DFT results

[r²SCAN+U+rVV10] Tl2MnCl5 (Cm, monoclinic): electron density of states mass = 3.9 m_e, effective density of conduction states at 300 K = 1.9e+20 per cm³, distance to the next conduction band of its spin = 2.99 eV, distance to the conduction bottom of the other spin = 2.28 eV, hole mass = 2.5 m_e, hole density of states mass = 1.9 m_e